DFT results

## (Mg, Hf)-codoped wurtzite AlN (25% and 25% of cation sites, respectively) with consecutive basal planes filled in turn by the dopants, Al24Mg12Hf12N48 periodic cell, no epitaxial constraint, relaxed lattice
r2SCAN+rVV10 results
average Bader charge of Mg: 1.69 e
average Bader charge of Hf: 2.27 e
average Bader charge of Al: 2.49 e
average Bader charge of N: -2.23 e